We ran HSE06 hybrid DFT on As2RhRuSr [I-4m2, tetragonal] and found that its heat of formation is -0.93 eV/atom.
When PtSiTi [F-43m, cubic] is calculated with r2SCAN meta-GGA, the wavenumber of the lowest-lying optical phonon at the Brillouin zone centre (negative if imaginary) is 256.7 1/cm, the average lattice thermal conductivity at 300 K is 28.78 W/(m·K) and the directionally averaged lattice thermal conductivity at 300 K without isotope scattering is 30.16 W/(m·K).
We ran GGA-PBEsol on PdScSi [P-6m2, hexagonal] and found that its density of states within about 0.4 eV of the Fermi energy is 0.430 states/eV per atom, its Voigt–Reuss–Hill shear modulus is 63.02 GPa, its VRH-averaged elastic modulus E is 163.4 GPa, its C11 is 266.0 GPa, its C12 is 118.7 GPa and its C13 is 88.05 GPa.
When HfNiPd [I4mm, tetragonal] is calculated with GGA-PBEsol, the wavenumber of the lowest-lying optical phonon at the Brillouin zone centre (negative if imaginary) is 139.4 1/cm.